| Formula | Symmetry | Case | Functional | Remark | Result |
|---|---|---|---|---|---|
| sigma-Ta2Al | - | P = 10 GPa | DFT-PBE | - | density of electronic states g(E) within roughly 0.4 eV on either side of the Fermi level 0.606 states/eV per atom |
| ferrous chloride | C2/m | -1.5% equibiaxial strain in (001) | DFT-PBEsol | not the ground state; doubtful | density of electronic states g(E) within roughly 0.4 eV on either side of the Fermi level 1.000 states/eV per atom |
| MgCdSn2O4 | P3m1 | - | SCAN | - | density of electronic states g(E) within roughly 0.4 eV on either side of the Fermi level 0.165 states/eV per atom |
| Fe2PtPdNi8 | Pm | ε = -4.5% along [001], all other strain components zero | DFT-PBE | - | density of electronic states g(E) within roughly 0.4 eV on either side of the Fermi level 1.055 states/eV per atom; DOS spin polarization near EF -52.78 %; largest local spin magnetic moment μ_spin 2.892 Bohr magnetons; uniaxial normal stress (compression negative) -15.95 GPa |